Simulation summary

crystal & space group & case & experiment & functional & remark & result \\
\hline
GaB$_2$N$_2$P & Cm & - & - & mBJ & - & hole effective mass (harmonic mean over directions) 1.458 m₀ \\
L12 Ni$_3$Mn & Pm$\bar{3}$m & - & saturation moment per atom = 1.1 μB (Cu3Au type, 0 K, ordered state) & LDA & - & net spin moment 1.23 μ_B/atom \\
As & Pm-3m & - & As (rhombohedral, R-3m): Debye temperature = 285 K (mean value) & LDA & - & aggregate compressional wave velocity V$_P$ 4.841 km s⁻¹; transverse sound velocity v$_t$ of the polycrystalline aggregate 2.580 km s⁻¹; Debye temperature from elastic constants 320.8 K \\
CoNi3Al4 & Im-3m & -0.5% biaxial strain in the (001) plane & - & SevenNet-0 (machine-learned potential) & - & cell volume per atom 11.9 Å^3/atom \\
Al$_3$B$_5$Sb$_8$ & P3m1 & - & - & LDA & - & calculated band-gap energy 0.00 eV \\
ScGeSe$_2$I & I$\bar{4}$m2 & under biaxial strain of -1.6% in the (001) plane & - & PBEsol & - & out-of-plane strain normal to (001) 1.107 % \\
ZrWS$_4$ & P$\bar{6}$m2 & - & - & GFN1-xTB (tight binding) & doubtful: it relaxed to a cell whose proportions differ from the given one's by over 8%; without LO-TO splitting & maximum zone-center phonon frequency (no LO-TO splitting) 392 cm⁻¹ \\
Hf$_2$SrBaO$_6$ & Amm2 & under biaxial strain of +1% in the (001) plane & - & SevenNet-0 (machine-learned potential) & - & cell volume per atom 14.7 Å^3/atom \\
In$_4$AsP$_3$ & P$\bar{4}$3m & - & - & PET-MAD-S 1.6 (machine-learned potential) & - & G$_H$ 28.20 GPa; modulus of elasticity (Hill average) 73.50 GPa; elastic modulus C$_{11}$ 85.86 GPa; elastic modulus C$_{12}$ 50.52 GPa; elastic modulus C$_{44}$ 38.57 GPa; Poisson's ratio ν$_H$ in the Hill approximation 0.303 \\
Ge2SbGaTe5 & P3m1 & -0.75% biaxial strain in the (0001) plane & - & LDA & - & cell volume per atom 27.1 Å^3/atom \\
TiZrHfO$_6$ & Imm2 & - & - & MACE-MPA-0 (machine-learned potential) & without LO-TO splitting & maximum zone-center phonon frequency (no LO-TO splitting) 644 cm⁻¹ \\
SiSn & P3m1 & 4 GPa & - & GFN1-xTB (tight binding) & - & cell volume per atom 25.9 Å^3/atom \\
Cd$_4$CaBaSb$_4$ & P2/m & - & - & r2SCAN & - & cell volume per atom 30.9 Å^3/atom \\
BP & P$\bar{6}$m2 & - & BP (F-43m): shear modulus = 136 GPa, Young's modulus = 324 GPa & r²SCAN+rVV10 & - & G$_H$ 46.92 GPa; modulus of elasticity (Hill average) 115.4 GPa; elastic modulus C$_{11}$ 416.6 GPa; elastic modulus C$_{12}$ 110.6 GPa; elastic modulus C$_{13}$ -1.14 GPa \\
monoclinic In$_2$Ge$_2$O$_7$ & - & 6 GPa & - & revPBE & - & average electron effective mass 0.23 m₀ \\
GeSi$_9$ & I$\bar{4}$ & - & - & MACE-MPA-0 (machine-learned potential) & - & ΔE$_f$ 0.00 eV/atom \\